[r2SCAN] monoclinic Sc4CTe2Se (space group P2/m, No. 10): reflectance dip wavelength = 640 nm, reflectivity at the dip = 29 %
[r2SCAN] Rb2LiRh3F12 (space group R-3m): electron occupation of the 4p subshell per rubidium atom = 6.0, band center ε_4p − E_VBM of occupied Rb states = -9.45 eV, electron occupation of the 4d subshell per rhodium atom = 7.1, band center ε_4d − E_VBM of occupied Rh states = -2.04 eV, electron occupation of the 2p subshell per fluorine atom = 5.6, band center ε_2p − E_VBM of occupied F states = -4.35 eV
[r²SCAN+U] Bi12MnO20 (space group C2): effective valence band density of states (300 K) = 3.9e+20 per cm³, splitting between the top valence band and the next same-spin band = 0.69 eV, splitting between the highest spin-up and highest spin-down valence states = 0.91 eV
[r2SCAN] monoclinic NaBaP3O6N3H3 (space group C2/m, No. 12): mean Bader atomic volume of sodium = 8.9 Å3, mean Bader atomic volume of barium = 24.2 Å3, mean Bader atomic volume of phosphorus = 3.1 Å3, mean Bader atomic volume of oxygen = 17.4 Å3, mean Bader atomic volume of nitrogen = 15.0 Å3, mean Bader atomic volume of hydrogen = 2.7 Å3
[r²SCAN+rVV10] tetragonal NaTl2InCl6 (space group I4/m, No. 87): electron occupation of the 6s subshell per thallium atom = 2.0, band center ε_6s − E_VBM of occupied Tl states = -2.55 eV, electron occupation of the 6p subshell per thallium atom = 0.6, electron occupation of the 5s subshell per indium atom = 0.8, band center ε_5s − E_VBM of occupied In states = -6.26 eV, electron occupation of the 5p subshell per indium atom = 1.4
[r2SCAN] trigonal Ca3Au2Sb (space group P-3m1, No. 164): bandgap calculated with spin–orbit coupling (SOC) = 0.00 eV
[r2SCAN] orthorhombic InTa2S4 (space group Imm2, No. 44): mean net atomic charge of In from Bader analysis = 0.71 e, mean net atomic charge of Ta from Bader analysis = 1.76 e, mean net atomic charge of S from Bader analysis = -1.06 e
[r2SCAN] Sr2CaRuO6 (space group P21/c), 99Ru Mössbauer spectrum: Ru isomer shift relative to Ru metal = 0.34 mm/s, Ru quadrupole interaction eQV_zz = -0.46 mm/s, Vzz(Ru) = -5.96 ×10²¹ V/m², quadrupole asymmetry parameter for ruthenium = 0.07
[r²SCAN+rVV10] rhombohedral CsRb2Au3P2 (space group R-3m, No. 166): theoretical smallest direct gap including spin–orbit coupling (SOC) = 1.44 eV
[r2SCAN] Pd3Te (space group Fm-3m): reflectance at 450 nm = 44 %, reflectance at 550 nm = 58 %, reflectance at 633 nm = 53 %, reflectance at 650 nm = 53 %
[r2SCAN] Ni2Rh6Pt (space group C2/m): atomic volume = 13.3 Å³ per atom
[r2SCAN] orthorhombic Y2Ru2Zn (space group Immm, No. 71): magnetic polarization J = 0.066 T, Fermi-level spin polarization = -5 %